Simulation summary

DFT (LDA) gives a (0001)-oriented surface of Cu3Sn intermetallic in No. 194 (6.4 Å thin film) a density of states within about 0.2 eV of the Fermi level of 0.400 states/eV per atom. DFT-PBEsol predicts that a (010)-oriented surface of yttrium copper germanide (Y2CuGe6) in No. 38 (6.0 Å thin film) has a density of states within about 0.2 eV of the Fermi level of 0.475 states/eV per atom. DFT-PBEsol predicts that Hf6FeNi intermetallic in No. 139 has a density of states within about 0.2 eV of the Fermi level of 1.014 states/eV per atom, a shear modulus (Hill average) of 55.68 GPa, a Young's modulus (Hill average) of 146.5 GPa, an elastic constant C11 of 204.4 GPa, an elastic constant C12 of 107.5 GPa and an elastic constant C13 of 97.87 GPa. DFT (LDA) predicts that a (110)-oriented surface of Sc5ZrIn4 intermetallic in No. 123 (9.3 Å thin film) (remark: doubtful: the cells may differ in a second way, such as a distortion that only some of them made, so their differences needn't come from the stated change) has a density of states within about 0.2 eV of the Fermi level of 0.923 states/eV per atom. hybrid DFT (HSE06) predicts that a (110)-oriented surface of Ta4Rh intermetallic in No. 87 (5.0 Å thin film) has a density of states within about 0.2 eV of the Fermi level of 1.086 states/eV per atom. DFT-PBEsol predicts that the (001) surface of MnPt3Cu in Cmcm (5.8 Å film) (remark: not the ground state) has a density of states within about 0.2 eV of the Fermi level of 0.878 states/eV per atom, a spin polarisation near the Fermi level of 12.29 % and a largest spin moment on one atom of 3.968 μB. r²SCAN+SOC gives a (100)-oriented surface of SrScPt2Zn intermetallic in No. 119 (6.3 Å thin film) a density of states within about 0.2 eV of the Fermi level of 0.454 states/eV per atom. optB88-vdW gives the (110) surface of La3Zn2Al in P4/mmm (5.2 Å film) (remark: doubtful) a density of states within about 0.2 eV of the Fermi level of 1.061 states/eV per atom.